reactant complex of the gas-phase protolysis ScCp3 + CH3OH → Sc(CH3O)Cp2 + CpH, 2S+1 = 1 | ωB97X-D3(BJ) | H-C distance (bond that the reaction forms) 1.96 Å | H-C Mayer bond order (bond that the reaction forms) 0.15
an extra Mo atom in hydrogenated amorphous silicon carbonitride (SiCN:H) with 21% H, charge +1, Fermi level at mid-gap, mean over cells' lowest sites | PBEsol on r2SCAN geometries (remark: not checked against measurements; the glass is a bond-switching model; the guest binds to a flaw of the glass in some cells; the glass settled further in some cells; this method may prefer other sites) | solution energy (against bulk Mo) 1.93 eV | solution energy (against a free Mo atom) -5.19 eV
w-aluminium nitride, Ru_Al, charge +2, spin 1/2, about Cs symmetry, nucleus: N with 1 Ru at 1.89 Å and 3 Al at 1.95 to 1.97 Å, 1.89 Å from the atom with the most spin, mean of 2 alike | DFT-HSE06 | principal ¹⁴N hyperfine value (smallest in size) -2.82 MHz | principal ¹⁴N hyperfine value (middle in size) -4.56 MHz | principal ¹⁴N hyperfine value (largest in size) 6.46 MHz | core-polarization part of the isotropic ¹⁴N hyperfine coupling -1.82 MHz
gaseous InCl(OiPr), name: chloro(isopropoxo)indium | G0W0@ωB97X-D3(BJ)//ωB97X-D3(BJ) (remark: not checked against measurements) | binding energy of occupied level 1 (counted from the highest, with levels of like energy grouped) 8.6 eV | binding energy of occupied level 2 (counted from the highest, with levels of like energy grouped) 10.1 eV | binding energy of occupied level 3 (counted from the highest, with levels of like energy grouped) 10.2 eV | binding energy of occupied level 4 (counted from the highest, with levels of like energy grouped) 11.1 eV | binding energy of occupied level 5 (counted from the highest, with levels of like energy grouped) 11.2 eV | binding energy of occupied level 6 (counted from the highest, with levels of like energy grouped) 11.3 eV
monoclinic (P21/c) Hf0.5Zr0.5O2 with La on 6.25% of the cation sites and P on 6.25% of the cation sites, stress-free, one quasi-random Hf14Zr14La2P2O64 cell | DFT-r2SCAN (remark: not checked against measurements; the polar phase is strongly distorted; a more distorted form of the stress-free polar phase is lower) | energy relative to the polar Pca21 phase -75.0 meV per formula unit
Mo/o-Hf0.5Zr0.5O2/Mo stack in short circuit ((001)-oriented Pca2_1 film, (110)-oriented metal), 8 cation planes thick, ordered alloy, bcc Mo strained to fit the film, abrupt single-domain model, polarization counted from cubic fluorite, with W in place of the metal of the electrode's first plane at its top interface, at the top electrode | r2SCAN+rVV10 (remark: this method missed its lab check; includes any change in the interface's bonding) | change in the electron barrier on polarization switching (pointing away from the electrode minus toward it) -0.49 eV | effective screening length -0.038 Å
Al5W (P6322), interstitial N next to a vacancy of W | DFT-r2SCAN | relaxation volume (216-site supercell) 4.4 Å³ | distance from the defect atom to the nearest Al atom 1.94 Å | distance from the N defect atom to the center of the vacant site 1.90 Å
an extra Co atom in amorphous LaAlO3, charge -1, mean over cells' lowest sites | DFT-r2SCAN (remark: this method missed its lab check; a learned potential made the glass) | distance from Co to its nearest atom 1.85 Å
adsorbate-free W(110), C atom (in C4H10AlO; bonded to H, O and 2 C) of the adsorbed product of the step AlMe2(OiPr) → AlMe(OiPr)* + Me*, coverage = 0.88/nm2 | RPBE ΔSCF on r2SCAN+rVV10 geometries (remark: its lab check passed, but had no case like this; the product may have lower forms) | core-level C 1s binding energy (from the Fermi level, calibrated to one measured line) 286.25 eV
zircon-type hafnium(IV) silicate, Ti_Hf, charge -1, spin 1/2, about D2d symmetry, nucleus: Ti with 8 O at 2.12 to 2.27 Å, part of the defect and with the most spin | DFT-HSE06 (remark: transition-metal guests' couplings missed their lab check; much of the isotropic part may be the PAW potential's error; the orbital term is left out, and may be large) | principal ⁴⁷Ti hyperfine value (smallest in size) 27.7 MHz | principal ⁴⁷Ti hyperfine value (middle in size) 27.7 MHz | principal ⁴⁷Ti hyperfine value (largest in size) 84.5 MHz | core-polarization part of the isotropic ⁴⁷Ti hyperfine coupling 64.5 MHz
carbon (C) (Fd-3m, No. 227), Al_C-C_i pair, charge 0, spin 1/2, about C1 symmetry, nucleus: C with 4 C at 1.52 to 1.56 Å, 2.26 Å from the atom with the most spin | DFT-HSE06 | principal ¹³C hyperfine value (smallest in size) 35.8 MHz | principal ¹³C hyperfine value (middle in size) 36.6 MHz | principal ¹³C hyperfine value (largest in size) 48.0 MHz | core-polarization part of the isotropic ¹³C hyperfine coupling -2.96 MHz
amorphous In-Zn-O with In:Zn = 2:1, O atom (neighbours Zn at 2.07 Å (which has 4 O), In at 2.12 Å (4 O), In at 2.17 Å (6 O), In at 2.24 Å (6 O)), quenched structure 1, no defects, broadening of 1 eV, energy axis shifted so the ZnO peak matches experiment | LAK with a full core hole on r2SCAN geometries (remark: not checked against measurements; a learned potential made the glass) | peak cross-section of the O K-edge absorption (1st of 3 peaks) 1.01 Mb | peak cross-section of the O K-edge absorption (2nd of 3 peaks) 0.87 Mb | peak cross-section of the O K-edge absorption (3rd of 3 peaks) 0.33 Mb
gas-phase insertion MoHCp(CO)3 + SiH2 → Mo(SiH3)Cp(CO)3 | ωB97X-D3(BJ) | Mo-H distance (reacting bond in the first reactant) 1.70 Å | Mo-H Mayer bond order (reacting bond in the first reactant) 0.72 | Hirshfeld charge on the Mo in the first reactant 0.30 e
Zn diffusion along the coincidence interface of Mo(110) with β-Si3N4(0001), matched at 15:2 surface cells, rotated by 19.5°, Si3N4 strained by 3.6% and 1.5% | RPBE (remark: the same calculation in r2SCAN missed its lab check; an idealized interface) | activation energy including any defect formation (along [-111]) 3.48 eV | activation energy including any defect formation (along [1-12]) 3.48 eV | activation energy in the easiest direction minus the bulk's -0.44 eV | activation energy in the easiest direction minus the bulk's, plus the segregation energy -1.18 eV
platinum dialuminide (PtAl2) (Fm-3m, No. 225), vacancy-assisted Mn migration, Al-site substitutional–vacancy pair, vacancy also on the Al site | PBEsol on r2SCAN geometries (remark: not checked against measurements) | solute-vacancy binding energy (positive if they attract) -0.01 eV
clean (10-10) surface of GaN, C atom (bonded to 2 H, C and Al; one of 2 alike) of intact adsorbed AlEt3, coverage = 1.01/nm2 | HSE06 ΔSCF on r2SCAN+rVV10 geometries (remark: not checked against measurements; at best metastable, as a reacted form is lower) | core-level C 1s binding-energy shift (relative to C bonded to 2 H, C and Al in gaseous AlEt3) -0.85 eV
polar orthorhombic (Pca21) ZrO2 with La on 6.25% of the cation sites and Ta on 6.25% of the cation sites, in-plane lattice fixed to the polar phase's (001) plane at 0% biaxial strain, most stable orientation of this phase, one Zr28La2Ta2O64 special quasirandom structure | HSE06 on r2SCAN+rVV10 geometries (remark: not checked against measurements) | highest filled level relative to the polar Pca21 film's (aligned at the anions) 0.00 eV | lowest empty level relative to the polar Pca21 film's (aligned at the anions) 0.00 eV
Al2O3 on cation-terminated In0.5Ga0.5As(001), added O atom (bonded to 1 H at 0.96 Å and 1 Ga at 1.83 Å with an angle of 110°; 0.3 Å into the amorphous Al2O3 from the interface) at a Ga dangling bond (backed by two As and one O) with added OH (charge 0; 0.2 Å into the amorphous Al2O3 from the interface) in a stack | HSE06 ΔSCF (remark: atoms' shifts narrowly missed their lab check; one small model of the interface; the alloy is an ordered stand-in) | core-level O 1s binding-energy shift (relative to the mean line inside the amorphous Al2O3 without the defect) -0.54 eV
C-type yttrium sesquioxide, Zr_Y-Zr_Y pair, global-minimum configuration found for each charge state | DD-r2SCAN (remark: the supercell may bias an open shell's anisotropy; not checked against measurements) | lowest principal value of the elastic dipole (positive if it expands the crystal) (charge -1, Fermi level at the valence band top) -8.4 eV | middle principal value of the elastic dipole (positive if it expands the crystal) (charge -1, Fermi level at the valence band top) -5.5 eV | highest principal value of the elastic dipole (positive if it expands the crystal) (charge -1, Fermi level at the valence band top) -2.0 eV
the reaction Ti(CH3CH(CH3)O)4* + H* → Ti(CH3CH(CH3)O)3* + CH3CH(CH3)OH* on Si/Ti-terminated Ti5Si3(0001) | harmonic transition-state theory on r2SCAN+rVV10//rev-vdW-DF2 (remark: the same calculation in rev-vdW-DF2 missed its lab check on barriers; run without spin, with rev-vdW-DF2's change with spin added; the program warned about an electronic state; the saddle is only one stage's, and another may be higher; a much lower path may exist; DFT didn't follow the whole path) | log10 of the forward rate constant in s⁻¹ (200 °C, per site at unit coverages) -17.7 | log10 of the forward rate constant in s⁻¹ (300 °C, per site at unit coverages) -12.3 | log10 of the forward rate constant in s⁻¹ (400 °C, per site at unit coverages) -8.5 | log10 of the backward rate constant in s⁻¹ (300 °C, per site at unit coverages) -0.7
SiH3CH3 on Mo3Si(110) with Si termination and an Cl precoverage of 8.9 per nm², 1.35 nm² of surface per periodic cell | RPBE//rev-vdW-DF2 (remark: the same calculation in rev-vdW-DF2 missed its lab check on clean surfaces) | adsorption energy (negative if bound) 0.06 eV
beryllium-doped GaAlAs2 (P-4m2) with [Be_Al] = 1.4×10²¹ cm⁻³ (12.5% of that sublattice), ordered alloy, periodically repeated neutral dopants, lattice constants fixed at the undoped r2SCAN values, no SOC | DFT-r2SCAN (remark: not checked against measurements) | Fermi level below the valence band edge (undoped host with as many holes in rigid bands) 0.287 eV | density of states at the Fermi level (undoped host with as many holes in rigid bands) 7.6e+21 per eV per cm³
tantalum(III) nitride (TaN) (P-6m2, No. 187), S_i migration, S on the N site with that N atom displaced, slowest direction, along [001] | RPBE + harmonic transition-state theory on rescaled r2SCAN geometries and vibrations (remark: not checked against measurements; the small cell strains the interstitial, raising its energy; the small cell strains the saddle, raising its energy; a lower path may have been missed; most of the impurity would be trapped at vacancies, so a measured diffusivity would be lower) | log10 of the diffusivity in m²/s (100 °C) -84.0 | log10 of the diffusivity in m²/s (400 °C) -49.7 | log10 of the diffusivity in m²/s (800 °C) -33.8 | activation energy of diffusion (Arrhenius slope at 400 °C) 5.70 eV | log10 of the diffusion prefactor D0 in m²/s (400 °C) -7.0
clean β-Ga2O3(010) surface, surface Ga atom (bonded to 3 O, and to O of the adsorbate; 0.2 Å below the adsorbate-free surface's top heavy atom) beside intact adsorbed MoO2Cl2, coverage = 0.73/nm2 | r2SCAN ΔSCF on r2SCAN+rVV10 geometries (remark: its lab check passed, but had no case like this; the surface is metastable, as it has a lower form; at best metastable, as a reacted form is lower) | core-level Ga 2p3/2 binding-energy shift (relative to the substrate's own line) -0.39 eV | initial-state part of the Ga 2p3/2 shift (relative to the substrate's own line) -0.35 eV | final-state (screening) part of the Ga 2p3/2 shift (relative to the substrate's own line) -0.04 eV
dissociation of adsorbed AlH2I into AlH2* and I* on Al-terminated Ni2Al3(10-11) | harmonic transition-state theory on optB88-vdW//rev-vdW-DF2 (remark: the same calculation in rev-vdW-DF2 missed its lab check on barriers) | log10 of the forward rate constant in s⁻¹ (200 °C) 10.1 | log10 of the forward rate constant in s⁻¹ (300 °C) 10.5 | log10 of the forward rate constant in s⁻¹ (400 °C) 10.9 | log10 of the backward rate constant in s⁻¹ (300 °C, per site at unit coverages) 9.4 | log10 of the reaction probability per collision from the gas (300 °C) 0.0
sphalerite zinc telluride, Co_Zn, spin-polarized, total moment 3 μB at charge state 0 and 2 μB at charge state -1 | DFT-r2SCAN (remark: such barriers missed their lab check, and real ones can be far lower) | Marcus capture barrier (electron capture at charge 0) 0.36 eV | classical capture barrier from the configuration-coordinate curves (hole capture at charge -1) 1.92 eV | Marcus capture barrier (hole capture at charge -1) 1.73 eV
(0001)-oriented α-Al2O3 with a hydroxylated surface (15.3 bridging OH sites/nm²), band of the Ru-C stretch of C bonded to three C and Ru (mixed with the antisymmetric Ru-C stretch of CH bonded to two C and Ru; one mode per cell) at the reacting site after the step O-H* + Ru(EtCp)2 → O-Ru(EtCp)* + EtCpH, cell covering 1.4 square nanometres | rev-vdW-DF2 (remark: the product may have lower forms) | mean length of the stretching bonds 2.115 Å
gas-phase insertion MoHCp(CO)3 + SiCl2 → Mo(SiHCl2)Cp(CO)3 | transition-state theory with Eckart tunneling on PBE0-D3(BJ)//ωB97X-D3(BJ) (remark: the same calculation in ωB97M-V missed its lab check on rates; may be far slower at low pressure) | log10 of the rate constant in cm³ molecule⁻¹ s⁻¹ (100 °C, high-pressure limit) -19.0 | log10 of the rate constant in cm³ molecule⁻¹ s⁻¹ (200 °C, high-pressure limit) -18.3 | log10 of the rate constant in cm³ molecule⁻¹ s⁻¹ (300 °C, high-pressure limit) -17.8 | log10 of the rate constant in cm³ molecule⁻¹ s⁻¹ (400 °C, high-pressure limit) -17.5
the reaction CH2N* → HCN* + H* on Al-terminated θ-CuAl2(001) precovered with 8.2 N per nm², 1.46 nm² cell | r2SCAN+rVV10//rev-vdW-DF2 (remark: the same calculation in rev-vdW-DF2 missed its lab check on clean surfaces' barriers; the surface itself rearranges; the layer rearranges into a higher form than its reference, and a lower one may exist; the layer rearranges into a lower form than its reference; the layer has a lower arrangement that the search missed; the search may have missed a lower arrangement of the layer; may include a further rebuilding of the surface) | reverse activation barrier from the separately adsorbed products 0.38 eV
the reaction SiH2Cl2* → SiHCl2* + H* on Si-terminated tetragonal WSi2(112) precovered with 8.0 Cl per nm², 1.24 nm² cell | r2SCAN+rVV10//rev-vdW-DF2 (remark: the same calculation in rev-vdW-DF2 missed its lab check on clean surfaces' barriers; the layer has a lower arrangement that the search missed; the surface itself rearranges; counts from the reactant's rearranged layer; the top may be too high, as its layer is in a higher form than the reactant's; may include a further rebuilding of the surface) | energy of the transition state relative to the gas-phase reactant 2.00 eV | energy of the transition state less that on the clean surface, both relative to the gas 2.09 eV
F-43m ZnTe containing 2.8×10²⁰ cm⁻³ of As_Te defects (1.56% of Te sites), regular array of uncharged dopant atoms, r2SCAN+rVV10-optimized cell of the undoped host, spin-orbit effects omitted | DFT-r2SCAN (remark: not checked against measurements) | Fermi level below the valence band edge (undoped host with as many holes in rigid bands) 0.102 eV | density of states at the Fermi level (undoped host with as many holes in rigid bands) 4.2e+21 per eV per cm³
(0001)-oriented β-Si3N4 covered by OH and NH species at respective areal densities of 6.0 and 6.0 per nm², etch step (*N)Si(OH)3 + H2O(g) + H2O(g) → *NH + H2O(g) + Si(OH)4(g) (H2O breaking the last Si-N back bond, with a second H2O as the proton's relay; once the site has reacted with 2 H2O), computational cell spanning 1.50 nm² in the surface plane | HSE06-D3(BJ)//r2SCAN+rVV10 with a CCSD(T) cluster correction (remark: not checked against measurements; the reference surface relaxed to a lower form; the surface is metastable, as it has a lower form) | co-adsorption energy of both molecules before reaction (negative if bound) -1.07 eV | reaction energy (from the separated reactants to the separated products) 0.01 eV | reaction energy (from the separated reactants to the adsorbed products, before desorption) -1.43 eV | desorption energy of both gaseous products 1.44 eV